Relaxed structures from a DFT study of an ordered monolayer of the amine C8H19N (R-NH2 → RNH2*, R = octyl) on bare RuAl(110)

They can include metastable forms, forms that only their symmetry keeps from distorting, and reference structures, such as a clean host or a free molecule. Many lattices were held, and may come from another functional. Learned potentials proposed many of the starting structures, and made any amorphous part.

A slab (12 Al, 16 C, 38 H, 2 N and 12 Ru atoms), relaxed in rev-vdW-DF2 with the first 12 atoms held:
80
Lattice="-5.9535 4.2098 0 -2.9768 -4.2098 0 0 0 36" pbc="T T F"
Ru -2.977 -2.105 1
Al -7.442 0 1
Al -4.465 0 1
Al -1.488 0 1
Ru -5.954 2.105 1
Ru -2.977 2.105 1
Al -4.465 -2.105 3.105
Al -1.488 -2.105 3.105
Ru -5.954 0 3.105
Ru -2.977 0 3.105
Ru 0 0 3.105
Al -4.465 2.105 3.105
Ru -2.976 -2.107 5.199
Al -7.418 -0.001 5.199
Al -1.513 0 5.221
Ru -5.956 2.105 5.195
Ru -2.979 2.103 5.206
Al -4.469 -0.003 5.28
Al -4.452 -2.068 7.267
Ru -8.894 0.019 7.263
Al -7.42 2.133 7.288
Al -4.476 2.053 7.268
Ru -6.029 -0.013 7.461
Ru -2.926 0.001 7.453
H -1.641 0.511 9.608
N -5.979 -0.064 9.716
N -2.597 0.134 9.703
H -5.097 -0.568 9.856
H -5.818 0.92 9.958
H -3.198 0.882 10.063
H -4.415 2.645 10.056
H -3.414 -1.723 10.281
H -1.67 -1.586 10.427
H -7.919 0.052 10.49
C -2.61 -1.031 10.605
C -7.053 -0.634 10.553
H -5.782 -1.617 11.996
C -6.638 -0.91 11.997
C -2.788 -0.67 12.077
H -3.715 -0.071 12.185
H -5.218 1.838 12.338
H -1.959 -0.018 12.411
H -3.591 -2.62 12.521
H -6.267 0.021 12.465
C -4.79 2.722 12.851
H -5.613 3.459 12.923
H -1.903 -2.416 13.007
C -2.883 -1.9 12.977
H -3.529 1.566 14.179
C -4.334 2.323 14.256
C -3.344 -1.583 14.399
H -4.324 -1.07 14.355
H -5.914 0.9 14.644
H -6.855 -1.009 14.753
H -1.165 0.662 14.797
H -2.644 -0.864 14.865
C -5.459 1.781 15.137
H -6.263 2.539 15.209
H -2.474 -3.325 15.339
C -3.459 -2.823 15.282
H -4.2 0.634 16.478
C -5.003 1.394 16.544
H -4.953 -2.042 16.641
C -3.961 -2.53 16.696
H -6.559 -0.044 16.946
H -4.549 2.274 17.038
H -1.772 -0.287 17.088
H -3.289 -1.797 17.183
C -6.136 0.86 17.421
H -6.955 1.603 17.444
H -0.095 -0.071 17.596
C -1.081 0.43 17.569
C -5.696 0.536 18.847
H -4.888 -0.213 18.855
C -1.55 0.72 18.993
H -2.539 1.208 18.994
H -6.529 0.137 19.449
H -5.319 1.438 19.358
H -3.824 -2.815 19.511
H -1.63 -0.201 19.592

A slab (12 Al, 16 C, 38 H, 2 N and 12 Ru atoms), relaxed in rev-vdW-DF2 with the first 12 atoms held:
80
Lattice="8.9303 0 0 0 4.2098 0 0 0 36" pbc="T T F"
Al 1.488 0 1
Al 4.465 0 1
Al 7.442 0 1
Ru 0 2.105 1
Ru 2.977 2.105 1
Ru 5.954 2.105 1
Ru 0 0 3.105
Ru 2.977 0 3.105
Ru 5.954 0 3.105
Al 1.488 2.105 3.105
Al 4.465 2.105 3.105
Al 7.442 2.105 3.105
Ru 2.974 2.103 5.187
Ru 5.956 2.104 5.21
Ru 8.927 2.103 5.213
Al 1.463 4.207 5.217
Al 4.485 4.207 5.197
Al 7.444 4.207 5.259
Ru 2.99 0.014 7.265
Al 1.509 2.115 7.272
Al 4.457 2.118 7.277
Al 7.448 2.112 7.276
Ru 0.036 4.195 7.442
Ru 5.911 4.206 7.42
H 1.433 0.327 9.574
N 5.897 0.252 9.644
N 0.416 0.211 9.7
H 6.19 1.234 9.723
H 0.028 1.142 9.862
H 3.881 0.616 10.028
H 6.685 3.889 9.959
H 4.4 3.173 10.355
C 4.7 0.02 10.478
H 8.175 2.883 10.568
C 0.114 3.525 10.832
H 0.972 2.84 10.963
C 4.915 0.38 11.945
H 7.923 0.798 11.9
H 5.338 1.405 12.004
C 8.735 0.079 12.119
H 0.684 0.687 12.401
H 2.9 1.033 12.357
H 5.675 3.918 12.389
H 3.184 3.532 12.724
C 3.641 0.331 12.787
H 7.49 2.741 12.975
C 8.309 3.414 13.298
H 0.213 2.751 13.594
H 7.045 0.715 14.184
C 3.901 0.69 14.25
H 4.401 1.68 14.294
C 7.841 0.017 14.506
H 1.925 1.449 14.684
H 4.623 4.179 14.68
H 8.671 0.651 14.864
C 2.647 0.729 15.119
H 2.146 3.95 15.092
H 6.47 2.758 15.31
C 7.321 3.375 15.662
H 8.102 2.654 15.966
H 6.11 0.707 16.58
C 2.931 1.119 16.569
H 3.435 2.106 16.588
C 6.889 4.191 16.88
H 3.65 0.402 17.01
H 0.957 1.886 16.981
H 7.745 0.586 17.232
H 1.18 0.192 17.431
C 1.676 1.181 17.44
H 5.501 2.748 17.689
C 6.372 3.336 18.036
H 7.144 2.594 18.308
C 1.959 1.607 18.88
H 2.437 2.6 18.912
H 5.198 0.665 19.052
C 5.985 4.137 19.278
H 2.638 0.897 19.38
H 1.035 1.66 19.477
H 6.85 0.481 19.679
H 5.611 3.48 20.078

A slab (12 Al, 16 C, 38 H, 2 N and 12 Ru atoms), relaxed in rev-vdW-DF2 with the first 12 atoms held:
80
Lattice="-5.9535 4.2098 0 -2.9768 -4.2098 0 0 0 36" pbc="T T F"
Ru -2.977 -2.105 1
Al -7.442 0 1
Al -4.465 0 1
Al -1.488 0 1
Ru -5.954 2.105 1
Ru -2.977 2.105 1
Al -4.465 -2.105 3.105
Al -1.488 -2.105 3.105
Ru -5.954 0 3.105
Ru -2.977 0 3.105
Ru 0 0 3.105
Al -4.465 2.105 3.105
Ru -2.974 -2.104 5.19
Al -4.492 0.003 5.22
Al -1.464 -0.002 5.201
Ru -5.953 2.105 5.213
Ru -2.984 2.105 5.195
Al -7.446 -0.001 5.283
Al -4.452 -2.094 7.246
Ru -2.95 0 7.263
Al -7.449 2.056 7.285
Al -4.45 2.14 7.292
Ru -5.898 0.019 7.449
Ru -0.078 -0.022 7.458
H -4.567 -0.483 9.614
N -3.055 -4.028 9.705
N -5.558 -0.206 9.688
H -2.537 -3.143 9.754
H -6.087 -1.045 9.953
H -2.024 0.882 10.022
H -5.405 3.656 10.045
H -6.581 1.504 10.371
H -1.721 -0.747 10.625
C -1.28 0.265 10.562
H -4.831 1.51 10.625
C -5.733 0.869 10.683
H -3.564 -2.343 11.827
C -3.95 -3.377 11.947
H -6.79 -0.377 12.083
C -5.953 0.352 12.104
H -3.128 -3.96 12.408
H -5.062 -0.212 12.441
H -2.988 1.448 12.468
H -7.136 2.053 12.717
C -2.165 0.848 12.904
H -2.561 -0.182 13.016
C -6.29 1.455 13.107
H -5.434 2.153 13.195
H -4.389 -1.777 14.172
C -4.773 -2.812 14.283
H -7.496 0.2 14.386
C -6.654 0.913 14.489
H -3.933 -3.405 14.692
H -5.805 0.327 14.89
H -3.78 2.01 14.901
H -1.937 -1.628 15.096
C -2.946 1.393 15.289
H -3.345 0.363 15.382
C -7.037 1.999 15.493
H -6.198 2.716 15.596
H -5.118 -1.279 16.583
C -5.516 -2.31 16.672
H -8.245 0.736 16.768
C -7.397 1.443 16.87
H -4.681 -2.926 17.056
H -6.549 0.846 17.256
H -4.503 2.533 17.312
H -2.677 -1.117 17.517
H -4.103 0.867 17.747
C -3.684 1.89 17.685
C -1.809 -1.69 17.891
H -0.974 -0.967 17.969
H -5.804 -0.843 19.045
C -6.235 -1.859 19.078
H -2.944 -2.994 19.222
C -2.121 -2.262 19.273
H -2.49 1.682 19.5
H -7.197 1.43 19.694
H -4.107 2.372 19.778
H -2.419 -1.475 19.983

A slab (8 Al, 8 C, 19 H, 1 N and 8 Ru atoms), relaxed in rev-vdW-DF2 with the first 8 atoms held:
44
Lattice="-2.9768 4.2098 0 -2.9768 -4.2098 0 0 0 36" pbc="T T F"
Ru -2.977 -2.105 1
Al -4.465 0 1
Al -1.488 0 1
Ru -2.977 2.105 1
Al -1.488 -2.105 3.105
Ru -2.977 0 3.105
Ru 0 0 3.105
Al -1.488 2.105 3.105
Ru -2.973 -2.085 5.201
Al -4.508 -0.002 5.209
Al -1.437 -0.002 5.248
Ru -2.973 2.08 5.201
Al -1.502 -2.063 7.295
Ru -3.025 0.012 7.268
Al -1.496 2.076 7.298
Ru -5.911 0.003 7.486
N -0.25 -0.014 9.708
H -1.216 0.338 9.715
H -3.276 3.202 9.959
H -3.501 -0.225 10.117
H -2.126 -2.521 10.225
C -5.358 0.713 10.679
C -4.106 -0.07 11.038
H -4.405 -1.079 11.388
H -2.953 -3.296 11.606
H -2.798 1.519 11.72
H -1.553 -0.662 12.032
C -3.298 0.622 12.136
C -2.255 -0.278 12.796
H -3.986 0.999 12.918
H -2.76 -1.172 13.209
H -1.037 1.357 13.517
H -2.636 3.465 13.711
C -1.475 0.419 13.91
C -0.366 -0.443 14.51
H -2.174 0.731 14.709
H -3.779 2.825 14.896
H -5.094 1.175 15.243
H -3.744 -0.972 15.485
C -5.548 0.246 15.636
C -4.465 -0.639 16.249
H -3.28 -3.644 16.421
H -1.927 2.668 16.703
H -3.902 -0.11 17.035

A slab (8 Al, 8 C, 19 H, 1 N and 8 Ru atoms), relaxed in rev-vdW-DF2 with the first 8 atoms held:
44
Lattice="5.9535 0 0 0 4.2098 0 0 0 36" pbc="T T F"
Al 1.488 0 1
Al 4.465 0 1
Ru 0 2.105 1
Ru 2.977 2.105 1
Ru 0 0 3.105
Ru 2.977 0 3.105
Al 1.488 2.105 3.105
Al 4.465 2.105 3.105
Ru 0 2.103 5.207
Ru 2.975 2.103 5.198
Al 1.469 4.207 5.232
Al 4.482 4.207 5.216
Ru 2.992 0.009 7.287
Al 1.497 2.115 7.286
Al 4.472 2.112 7.296
Ru 5.949 0 7.451
N 0.248 0.096 9.675
H 1.206 0.468 9.689
H 4.918 1.731 9.968
H 0.316 3.341 10.016
H 3.579 3.856 10.22
C 5.306 0.883 10.558
C 4.143 0.059 11.085
H 5.88 1.284 11.418
H 2.698 1.642 11.389
H 4.543 3.41 11.655
C 3.226 0.88 11.994
H 1.546 3.722 12.082
H 3.849 1.445 12.716
C 2.218 0.045 12.784
H 0.888 1.694 13.229
H 2.758 3.465 13.337
C 1.381 0.864 13.767
H 5.64 3.73 13.766
C 0.323 0.046 14.507
H 2.055 1.344 14.505
H 4.89 1.668 14.82
H 0.818 3.465 15.099
C 5.384 0.885 15.422
H 3.671 3.739 15.473
C 4.325 0.077 16.172
H 0.065 1.422 16.152
H 3.684 0.731 16.785
H 4.786 3.546 16.844

A slab (8 Al, 8 C, 19 H, 1 N and 8 Ru atoms), relaxed in rev-vdW-DF2 with the first 8 atoms held:
44
Lattice="-2.9768 4.2098 0 -2.9768 -4.2098 0 0 0 36" pbc="T T F"
Ru -2.977 -2.105 1
Al -4.465 0 1
Al -1.488 0 1
Ru -2.977 2.105 1
Al -1.488 -2.105 3.105
Ru -2.977 0 3.105
Ru 0 0 3.105
Al -1.488 2.105 3.105
Ru -2.974 -2.085 5.2
Al -4.507 0 5.227
Al -1.447 0.001 5.237
Ru -2.978 2.088 5.196
Al -1.485 -2.094 7.298
Ru -2.99 -0.007 7.273
Al -1.499 2.097 7.286
Ru -5.942 -0.014 7.481
N -3.065 -3.911 9.706
H -2.967 -2.891 9.746
H -1.066 0.09 9.937
H -4.13 -0.393 10.211
H -2.627 1.815 10.253
C -5.128 -0.331 10.686
C -2.626 2.501 11.124
H -3.679 2.566 11.464
H -5.037 0.315 11.583
H -3.687 -2.321 11.931
H -2.22 -0.146 12.006
C -1.764 1.96 12.266
C -2.215 0.609 12.817
H -4.734 -1.515 13.094
H -3.266 0.686 13.155
H -0.295 0.047 13.641
H -1.767 -1.991 13.776
C -1.347 0.123 13.977
C -1.79 -1.214 14.565
H -1.35 0.889 14.775
H -2.847 -1.144 14.885
H -2.855 2.479 15.43
H -4.359 0.419 15.569
C -3.912 2.546 15.75
C -4.36 1.209 16.337
H -0.964 -0.885 16.534
H -2.409 -2.933 16.735
H -3.703 0.882 17.159

A slab (20 Al, 16 C, 38 H, 2 N and 20 Ru atoms), relaxed in rev-vdW-DF2 with the first 20 atoms held:
96
Lattice="-8.9303 8.4196 0 -2.9768 -4.2098 0 0 0 36" pbc="T T F"
Ru -2.977 -2.105 1
Al -4.465 0 1
Al -1.488 0 1
Ru -8.93 2.105 1
Ru -5.954 2.105 1
Ru -2.977 2.105 1
Al -10.419 4.21 1
Al -7.442 4.21 1
Al -4.465 4.21 1
Ru -8.93 6.315 1
Al -4.465 -2.105 3.105
Al -1.488 -2.105 3.105
Ru -5.954 0 3.105
Ru -2.977 0 3.105
Ru 0 0 3.105
Al -7.442 2.105 3.105
Al -4.465 2.105 3.105
Ru -8.93 4.21 3.105
Ru -5.954 4.21 3.105
Al -7.442 6.315 3.105
Ru -2.972 -2.107 5.202
Al -4.437 0.005 5.213
Al -1.514 0.003 5.243
Ru -8.934 2.097 5.201
Ru -5.956 2.098 5.204
Ru -2.975 2.116 5.204
Al -10.41 4.208 5.196
Al -7.436 4.203 5.225
Al -4.49 4.205 5.234
Ru -8.935 6.318 5.2
Al -4.444 -2.125 7.281
Al -1.481 -2.084 7.325
Ru -5.914 0.006 7.29
Al -7.449 2.082 7.289
Al -4.457 2.135 7.301
Ru -11.864 4.208 7.294
Ru -8.944 4.218 7.321
Al -7.438 6.317 7.299
Ru -5.993 4.203 7.441
Ru -2.993 0.003 7.471
H -1.648 -0.03 9.691
N -2.671 0.083 9.695
H -8.701 4.294 9.667
N -5.916 4.272 9.665
H -4.954 4.604 9.795
H -5.302 -0.837 9.916
H -5.919 3.286 9.948
H -2.86 1.057 9.954
H -6.97 6.041 10.092
H -3.098 -1.861 10.347
C -6.849 5.032 10.526
C -3.286 -0.824 10.687
C -8.197 4.346 10.667
C -4.775 -0.577 10.861
H -4.955 0.507 11.006
H -8.04 3.297 10.989
H -4.348 2.606 11.23
H -11.033 4.241 11.178
H -9.357 6.066 11.274
H -6.404 5.151 11.536
H -2.784 -0.698 11.669
C -9.089 5.068 11.674
H -2.111 1.792 11.979
C -5.354 -1.344 12.052
C -10.355 4.299 12.054
H -7.127 -0.119 12.168
C -3.893 3.013 12.155
H -10.082 3.256 12.3
H -6.484 2.074 12.472
H -8.504 5.258 12.598
H -1.095 -0.216 12.907
H -2.46 -2.474 13.012
H -4.884 -0.985 12.989
C -11.075 4.915 13.254
H -4.277 1.253 13.357
C -4.529 2.331 13.364
C -6.048 2.505 13.397
H -6.292 3.585 13.369
C -0.373 -0.096 13.739
H -8.702 1.655 13.713
H -8.981 7.298 14.003
H -10.353 5.013 14.09
H -4.089 2.738 14.295
H -3.02 -0.42 14.629
H -6.498 0.795 14.644
C -6.727 1.877 14.613
C -8.24 2.089 14.616
H -8.488 3.165 14.623
H -4.393 -2.656 14.668
C -1.083 0.536 14.938
C -2.274 -0.283 15.431
H -8.72 1.629 15.493
H -6.289 2.307 15.533
H -3.332 -3.546 15.761
H -1.957 -1.287 15.755
H -2.781 0.201 16.28

A slab (20 Al, 16 C, 38 H, 2 N and 20 Ru atoms), relaxed in rev-vdW-DF2 with the first 20 atoms held:
96
Lattice="2.9768 8.4196 0 -5.9535 4.2098 0 0 0 36" pbc="T T F"
Ru -2.977 2.105 1
Ru 0 2.105 1
Al -4.465 4.21 1
Al -1.488 4.21 1
Al 1.488 4.21 1
Ru -2.977 6.315 1
Ru 0 6.315 1
Al -1.488 8.42 1
Al 1.488 8.42 1
Ru -2.977 10.524 1
Ru 0 0 3.105
Al -1.488 2.105 3.105
Ru -2.977 4.21 3.105
Ru 0 4.21 3.105
Al -4.465 6.315 3.105
Al -1.488 6.315 3.105
Al 1.488 6.315 3.105
Ru -2.977 8.42 3.105
Ru 0 8.42 3.105
Al -1.488 10.524 3.105
Ru -0.001 2.1 5.196
Al -4.469 4.208 5.227
Al -1.492 4.208 5.204
Ru -2.976 6.317 5.2
Ru -0.001 6.319 5.195
Al -4.451 8.419 5.238
Al -1.507 8.423 5.224
Al 1.503 8.419 5.238
Ru -2.982 10.527 5.201
Ru 0.002 10.518 5.195
Al -1.49 2.091 7.293
Ru -2.958 4.215 7.326
Ru -0.034 4.211 7.301
Al -4.473 6.322 7.271
Al -1.495 6.324 7.297
Al 1.474 6.317 7.285
Ru -0.017 8.421 7.307
Al -1.493 10.522 7.27
Ru -5.93 4.206 7.432
Ru -2.98 8.432 7.457
H -3.092 4.236 9.584
H -4.176 8.055 9.747
N -3.197 8.366 9.692
N 2.88 8.402 9.657
H 2.019 8.947 9.783
H -0.525 8.547 9.911
H -3.315 11.649 9.914
H -2.136 6.587 10.041
H -3.193 9.336 10.025
H -3.9 2.832 10.306
H -4.812 5.751 10.28
C -3.689 3.904 10.477
C -4.988 4.694 10.554
C -2.321 7.545 10.562
C -1.008 8.242 10.871
H -0.868 4.284 10.964
H 0.501 6.7 10.99
H -1.353 2.613 11.251
H -1.218 9.177 11.433
H -2.836 7.325 11.515
H -5.354 4.676 11.599
C -1.412 3.634 11.678
C -0.071 7.346 11.688
C -2.872 4.079 11.758
H 1.378 8.928 12.023
H -2.894 5.142 12.064
H -0.666 6.655 12.315
H 1.23 4.267 12.438
H -4.947 6.724 12.536
H -3.394 10.973 12.493
H -3.374 3.525 12.576
C 0.879 8.125 12.598
C 0.764 3.466 13.046
C -0.75 3.666 13.058
C 1.931 7.245 13.272
H 0.282 8.645 13.375
H -0.975 4.637 13.544
H -1.218 2.896 13.703
H -5.595 4.62 13.732
H 1.424 6.415 13.801
H -2.565 8.309 13.861
H -2.764 6.543 13.966
H -1.505 10.771 14.1
C -3.118 12.2 14.254
C -3.051 7.501 14.432
C -4.571 7.67 14.445
C -2.056 11.307 14.897
H 0.924 2.649 15.039
H 1.118 4.401 14.963
H 2.215 8.454 15.045
H -3.506 4.42 15.17
H -2.632 7.512 15.451
H -2.553 10.524 15.499
C -4.044 3.664 15.766
H -3.293 2.999 16.22
H -4.563 4.191 16.583

A slab (20 Al, 16 C, 38 H, 2 N and 20 Ru atoms), relaxed in rev-vdW-DF2 with the first 20 atoms held:
96
Lattice="-8.9303 8.4196 0 -2.9768 -4.2098 0 0 0 36" pbc="T T F"
Ru -2.977 -2.105 1
Al -4.465 0 1
Al -1.488 0 1
Ru -8.93 2.105 1
Ru -5.954 2.105 1
Ru -2.977 2.105 1
Al -10.419 4.21 1
Al -7.442 4.21 1
Al -4.465 4.21 1
Ru -8.93 6.315 1
Al -4.465 -2.105 3.105
Al -1.488 -2.105 3.105
Ru -5.954 0 3.105
Ru -2.977 0 3.105
Ru 0 0 3.105
Al -7.442 2.105 3.105
Al -4.465 2.105 3.105
Ru -8.93 4.21 3.105
Ru -5.954 4.21 3.105
Al -7.442 6.315 3.105
Ru -2.972 -2.106 5.2
Al -4.437 0.006 5.218
Al -1.512 0.003 5.236
Ru -8.933 2.098 5.199
Ru -5.953 2.1 5.205
Ru -2.975 2.115 5.205
Al -10.411 4.208 5.201
Al -7.434 4.203 5.229
Al -4.488 4.205 5.239
Ru -8.935 6.317 5.198
Al -4.449 -2.127 7.279
Al -1.485 -2.098 7.317
Ru -5.917 0.002 7.299
Al -7.442 2.082 7.28
Al -4.46 2.137 7.305
Ru -11.88 4.203 7.296
Ru -8.939 4.208 7.329
Al -7.446 6.322 7.289
Ru -5.997 4.202 7.449
Ru -2.987 0.003 7.461
H -5.522 -0.275 9.569
H -8.696 3.899 9.613
N -2.818 -0.038 9.702
N -5.929 4.481 9.676
H -1.842 -0.345 9.798
H -4.939 4.266 9.836
H -6.038 5.489 9.832
H -2.845 0.943 9.994
H -3.687 -1.877 10.186
H -6.69 2.666 10.388
C -3.702 -0.84 10.575
C -5.124 -0.308 10.618
C -6.781 3.741 10.633
C -8.24 4.165 10.604
H -8.32 5.266 10.684
H -10.964 3.337 10.814
H -3.872 2.605 10.923
H -5.112 0.741 10.969
C -6.036 -1.155 11.527
H -3.302 -0.861 11.606
H -8.828 2.404 11.722
C -9.01 3.499 11.744
C -10.519 3.745 11.743
H -6.398 3.888 11.663
H -10.719 4.834 11.713
H -2.49 2.2 11.948
H -1.223 -1.501 12.158
H -7.224 0.491 12.263
C -6.666 -0.371 12.681
H -8.59 3.841 12.712
H -1.084 0.111 12.876
H -5.288 2.403 12.869
C -0.794 -0.95 13.017
H -7.933 6.269 13.04
C -8.203 7.342 12.978
H -5.868 0.066 13.31
C -4.634 2.995 13.537
H -3.388 -2.008 13.603
H -10.751 3.601 13.887
H -5.988 4.64 13.902
H -4.05 2.255 14.119
H -3.271 -0.352 14.244
C -1.396 -1.473 14.324
C -2.921 -1.389 14.387
H -7.206 2.487 14.365
C -5.516 3.819 14.478
H -10.01 5.896 14.469
C -6.616 2.996 15.149
H -0.96 -0.907 15.167
H -4.893 4.313 15.247
H -3.305 -1.74 15.358
H -8.028 4.633 15.425
H -6.158 2.192 15.755
C -7.546 3.839 16.02
H -8.342 3.229 16.474
H -6.993 4.33 16.837
